Simulation summary

When C on O's site in monoclinic HfO2 [P21/c] (on the O site with 3 Hf neighbours at a mean 2.08 Å, net spin 1 μB at charge +3 and 0 μB at charge +2) is calculated with DD-r2SCAN (remark: it has rearranged away from the named sites; one charge is never the lowest (negative U); the spin is unsure; the host also self-traps holes; such values missed their lab check), the spectral width of the emission at T = 0 K (h⁺ capture, initial q = +2) is 0.57 eV.